* freestanding HfO2 membrane with (011) faces and 8 cation layers, derived from the polar oIII polymorph (Pca2_1), c as the polar axis, negative surface decorated with H⁺ and positive surface with OH⁻, 3 of each per 1×2 cell of area 74 Å²: r2SCAN+rVV10 (remark: not checked against measurements; it may have no barrier to the lower form; only metastable) cation interlayer distance d_1,2, counted from the positive polar face 1.520 Å, cation interlayer distance d_2,3, counted from the positive polar face 1.900 Å, cation interlayer distance d_3,4, counted from the positive polar face 1.734 Å, cation interlayer distance d_4,5, counted from the positive polar face 1.792 Å, cation interlayer distance d_5,6, counted from the positive polar face 1.772 Å, cation interlayer distance d_6,7, counted from the positive polar face 1.818 Å
* SiH(CH3)2 + HBr abstraction channel of the gas-phase Br + SiH2(CH3)2 reaction: PBE0-D3(BJ)//ωB97X-D3(BJ) ΔH of reaction at 298 K 14.4 kJ/mol
* amorphous InGaZnO4 (cooled at 3 K/ps), In atom (bonded to 5 O; 2.50 Å from the defect) (the lower in coupling of 2 such) at an O vacancy holding two H (charge +2; as one H on metal and a hydroxyl; the missing O was bonded to 2 In and 1 Zn; nearest metals In at 2.1 Å, Zn at 2.1 Å, In at 2.2 Å, Ga at 2.9 Å and Zn at 3.4 Å): HSE06 on r2SCAN geometries (remark: such values missed their lab check, which had only other elements; a learned potential made the glass) ¹¹⁵In NQCC (C_Q) 375 MHz
* Sm-doped m-HfO2 (P21/c), 6.25 cat% Sm, with 1.56% compensating O vacancies, stress-free, Hf30Sm2O63 SQS supercell, one configuration: r2SCAN+rVV10 orientationally averaged static dielectric constant, clamped cell 17.3, smallest principal value of εr^S (static) 14.5, second-largest principal static permittivity at constant strain 17.8, largest principal low-frequency dielectric constant, clamped (fixed strain) 19.4
* Si(NH2)3-NH2 + H2O reaction in aqueous solution (Si–N cleavage, silicon nitride cluster model), in neat water with 3 additional explicit waters, associative route: ωB97M-V/SMD//B3LYP-D4 (remark: this method missed its lab check) G(reactant complex) − G(separated reactants) at 25 °C 12.5 kJ/mol, free energy of the Si–O bond-forming transition state TS1 relative to the isolated reactants at 25 °C 74.8 kJ/mol, Gibbs free energy of the first intermediate (adduct) relative to the separated reactants at 25 °C -5.3 kJ/mol, Gibbs energy ΔG of the 2nd intermediate (addition complex) relative to the infinitely separated reactants at 25 °C -5.2 kJ/mol, ΔG(isolated reactants → transition state 2) for cleavage of the Si–N bond at 25 °C -5.0 kJ/mol, Gibbs free energy change from the separated reactants to the product complex at 25 °C -63.0 kJ/mol
* Cs interstitial in a-Si3N4, charge q = +1, average of all cells: DFT-r2SCAN (remark: a learned potential made the glass) Bader charge of Cs at the migration saddle point 0.70 e, total spin moment at the transition state (TS) of the hop 0 Bohr magnetons, shortest interatomic distance to Cs at the migration transition state 2.54 Å, distortion energy of the amorphous matrix at the saddle point for migration 6.42 eV
* TiO2 (anatase, 8 f.u. cell, 2 Zr in place of Ti), single SQS, relaxed to zero stress, space group P-1, ideal anatase axes with a ≤ b, single domain at 0 K and constant strain: DFT-PBEsol (remark: the same calculation in r2SCAN+rVV10 missed its lab check; seems to include a switch that may be irreversible) a-axis large-signal dielectric constant κ for a ±1 MV/cm field swing 105, dielectric polarisation induced along a by a 1 MV cm⁻¹ field 9.19 μC/cm2, Wst (1 MV/cm, E ∥ a) 4.21 J/cm³
* In2O3 (amorphous), In atom (bonded to 5 O; 3.73 Å from the defect) at an O vacancy holding two H (charge 0; as two H on metals; the missing O was bonded to 4 In; nearest metals In at 1.8 Å, In at 2.4 Å, In at 2.5 Å, In at 3.1 Å and In at 3.7 Å): HSE06 on r2SCAN geometries (remark: such values missed their lab check, which had only other elements; a learned potential made the glass; the sign means little, as η is near 1) ¹¹⁵In NQCC (C_Q) 166 MHz
* SiBCN (amorphous, 8 at% H, model formula Si<sub>28</sub>B<sub>24</sub>N<sub>54</sub>C<sub>8</sub>H<sub>10</sub>), reaction B-N + NH3 → B-NH2 + H-N of one molecule with one B-N bond, for a typical B–N bond of 1.44 Å, with 2 N and 1 C neighbors on the attacked B and 2 B and 1 Si on the leaving N, whose other bonds make angles of 98° and 129° with this bond: r2SCAN+rVV10 (remark: not checked against measurements; the glass is a bond-switching model; this glass's gap and easiest reactions may be those of defects) insertion energy of the intact molecule from the gas phase to a site beside the bond in the empty glass -0.33 eV
* gas-phase dissociation SnMe(CF3) → Sn(CF3) + CH3: PBE0-D3(BJ)//ωB97X-D3(BJ) (remark: not checked against measurements) energy required to break the bond at T = 0 K 2.36 eV
* GaN(0001), with NH2 on three in four of the top Ga atoms and NH3 on the rest, etch step *Ga + *NH2 + HF(g) → *Ga-F + NH3(g) (HF turning NH2 into NH3), 1.05 nm² cell: RPBE//r2SCAN+rVV10 (remark: not checked against measurements; includes a rearrangement after desorption; the polar slab has an unscreened field) E_des of the gaseous product -2.28 eV
* zinc-blende GaAs (space group F-43m), O on As's site next to interstitial H, in its lowest form at each charge: DD-r2SCAN trap level Et − Ev (0/2+) 0.28 eV, pressure coefficient of the energy separation from the VBM up to the (+2/0) level -69 meV/GPa, d[EC − ε(+2/0)]/dP 183 meV/GPa
* third saddle point along the reaction path for In–P bond rupture by HF in water-solvated In(OH)2(H2O)-PH2 (cluster model for InP), no further explicit waters, etchant at 1 mol/L, a path on which the metal first binds the new group; at this point: In-P breaks: ωB97M-V/SMD//B3LYP-D4 Wiberg bond order (WBO) of the indium–phosphorus bond to the leaving group 0.11, charge of the central In in Knizia's intrinsic atomic orbital scheme 1.66 e, IAO charge q(P) of the leaving atom 0.07 e
* gaseous IrCp(NH3)⁻, doublet, rearranged, anion of: ammine(cyclopentadienyl)iridium: ωB97M-V//ωB97X-D3(BJ) electronic spin-state splitting E_quartet − E_doublet 0.35 eV
* wurtzite Al0.75Sc0.25N with Y on 8.33% of the cation sites, (0001) film at +2% biaxial strain, one quasi-random Al32Sc12Y4N48 cell, uniform polarization reversal through the layered hexagonal structure: DFT-r2SCAN spontaneous polarization Ps (half the switched charge along c) 96.4 μC/cm2
* the aqueous cleavage of the Si-N bond of Si(NH2)3-NH2 (a cluster model of silicon nitride) by water (helped by NH3), 3 further explicit waters, etchant at 1 mol/L, associative path: r2SCAN-D4/SMD//B3LYP-D4 (remark: this method missed its lab check; in ωB97M-V/SMD it lies below a neighboring minimum, so is no barrier from that side) activation free energy ΔG‡ from the isolated reactants to TS1 at 25 °C (H transfer with formation of the Si-O bond) 47.0 kJ/mol, TS2 free energy referenced to the free reactants (H-transfer step, T = 25 °C) 45.9 kJ/mol
* gaseous pyridine⁺, doublet, cation of: pyridine: ωB97X-D3(BJ) bond length r(C-H) 1.085 Å, carbon–carbon bond length 1.395 Å, bond length r(C-N) 1.307 Å
* H + Cs system (two neutral atoms in free space), lowest-energy spin-unrestricted solution found: scalar-relativistic MP2 (remark: unlike r2SCAN's) twice the total spin projection (2S_z) at 0.2 Å 0.00
* clean Ru(0001) surface, reaction Ti(NMe2)4 → C8H23N4Ti* + H* (by C-H scission; Ti(NMe2)4 = tetrakis(dimethylamido)titanium) at a full inhibitor layer of acetylacetone (enol) (bound by Hacac → C5H7O2* + ½ H2; 2.5 per nm²), less one molecule per cell,, 1.57 nm² supercell: rev-vdW-DF2//r2SCAN+rVV10 (remark: not checked against measurements) transition-state energy relative to the separated reactants -0.28 eV, surface reaction barrier starting from the adsorbed state 0.49 eV, transition-state destabilization by the inhibitor (positive if raised), inhibited minus uninhibited surface at their respective best sites 2.37 eV, reaction energy from the separated reactants to the adsorbed products -0.77 eV
* gas-phase dissociation GaH2(OiPr) → GaH(OiPr) + H: r2SCAN-D4//ωB97X-D3(BJ) (remark: not checked against measurements) energy required to break the bond at T = 0 K 3.24 eV
* gaseous Ni(O)H, name: hydridooxonickel: ωB97X-D3(BJ) (remark: a ground state's spin is unsure) Hirshfeld charge on Ni 0.41 e, Hirshfeld charge on O -0.25 e, Hirshfeld charge on H -0.16 e, unpaired spin population on nickel from Hirshfeld analysis 1.83, unpaired spin population on oxygen from Hirshfeld analysis 1.13, unpaired spin population on hydrogen from Hirshfeld analysis 0.03
* Cl-passivated Si(111) (one Cl per top-layer Si), recoil ejection of SiCl from the surface, kick 50° from the outward normal at a random open azimuth to the group SiCl as a whole, which has 3 Si-Si bonds to the surface and whose Si lies 2.06 Å below the highest atom, 1.15 nm² cell at 0 K: DFT-r2SCAN (remark: this method missed its lab check on differences between elements' cohesive energies) unrelaxed removal energy of neutral SiCl (all atoms fixed) 6.14 eV
* amorphous Ga-Zn oxide (Ga:Zn = 5:1), Ga atom (with a share of the trapped electrons; neighbours O at 1.92, 1.92 and 1.93 Å; H at 2.15 Å; nearest metal Ga at 2.44 Å; 1.54 Å from the defect) at an O vacancy holding one H (charge -1; as H on metal; the missing O was bonded to 3 Ga; nearest metals Ga at 1.5 Å, Ga at 1.7 Å, Ga at 1.9 Å, Ga at 3.3 Å and Ga at 3.5 Å): DFT-r2SCAN (remark: a learned potential made the glass; metals trap two of the electrons, and in HSE06 such forms are almost never as stable as charge +1) Δns in the atomic sphere relative to the same atom without the defect 0.09
* fluorosilicate glass (SiOF) with 7% F (modelled as Si36F8O68), reaction Si-O + HF → Si-F + H-O of one molecule with one Si-O bond, at one 1.62 Å bond picked for a low transition state, with the attacked Si bonded to 1 F and 3 O, and the leaving O to 2 Si at an angle of 122° to the bond, in the product: r2SCAN+rVV10 (remark: the glass is a bond-switching model; the attacked bond doesn't fully break) Bader charge on the attacked Si atom 3.28 e, QTAIM charge of the leaving O atom -1.47 e, q_Bader(F of the molecule) -0.85 e, Bader charge on the transferred H atom 0.67 e
* decomposition of chemisorbed or physisorbed CH2OH to surface-bound HCHO and H on Hf/N-terminated HfN(100): optB88-vdW//rev-vdW-DF2 (remark: the same calculation in rev-vdW-DF2 missed its lab check; the program warned about an electronic state) forward barrier Ea,fwd, referenced to the adsorbed reactant 0.67 eV
* aqueous cleavage of the In-O bond of In(OH)2(H2O)-OSn(OH)3 (a cluster model of an oxide of In, Ga, Zn or Sn, such as IGZO or ITO) by H2O2 (keeping its O-O bond), plus 3 explicit H2O, etchant conc. 1 M, route beginning with attachment of the incoming group to the metal: ωB97M-V/SMD//B3LYP-D4 (remark: this method missed its lab check; the metal has fewer neighbors than in many solids, so may react far more easily than its film; the metal may hold too few waters; ωB97M-V's barriers on metals are below measured ones; forms with a further bridge, which can be much lower, were left out) gas-phase electronic contribution to the activation free energy at 25 °C 44.9 kJ/mol, continuum solvation contribution to ΔG‡ at 25 °C -8.7 kJ/mol, ΔZPE term of the free-energy barrier ΔG‡ at 25 °C 1.3 kJ/mol, thermal enthalpy part of the Gibbs energy barrier at 25 °C -4.3 kJ/mol, −TΔS‡ at 25 °C 8.4 kJ/mol
* adsorbed CH4 on Al/Co-terminated CoAl(110): detailed balance with unit sticking on rev-vdW-DF2 (remark: this method missed its lab check on binding energies) log10 of the rate constant for desorption in s⁻¹ at 200 °C 11.6, log10 of the rate constant for desorption in s⁻¹ at 300 °C 11.6, log10 of the rate constant for desorption in s⁻¹ at 400 °C 11.6
* bare Cu(111), reaction MoOF4 → MoOF3* + F*, 0.88 nm² cell: r2SCAN+rVV10 (remark: this method missed its lab check on barriers; the saddle may be that of another motion) surface reaction barrier starting from the adsorbed state 0.70 eV, transition-state energy relative to the separated reactants -0.59 eV
* reaction Ti(N(CH3)2)3Cp(g) + 8 Al(CH3)2Cl(g) + 9/2 H2(g) → Al3Ti(s) + AlCp(g) + 4 Al(CH3)Cl2(g) + 3 CH3NCH2(g) + 12 CH4(g): CCSD(T) with measured sublimation enthalpies and rev-vdW-DF2's formation energy of the solid enthalpy change of the reaction at 298 K -1.65 eV
* SF6 adsorbed on the clean Ta(110) surface, coverage 0.81 per nm², reacted: split into SF (on Ta) and 5 × F (on Ta), 5 S-F bonds opened: r2SCAN+rVV10 (remark: this method missed its lab check; other products may be lower) E_ads for reactive adsorption from the gas phase (negative if exothermic) -16.81 eV
* gas-phase dissociation AlH(iBu)⁻ → Al(iBu) + H⁻: ωB97M-V//ωB97X-D3(BJ) (remark: not checked against measurements) energy change on dissociation at 0 K 2.24 eV
* gaseous Nb(OEt)2⁺, triplet, cation of: diethoxoniobium: r2SCAN-D4//ωB97X-D3(BJ) (remark: the singlet is spin-contaminated, so the true gap is probably about twice this) singlet energy relative to the triplet (without ZPE) 0.47 eV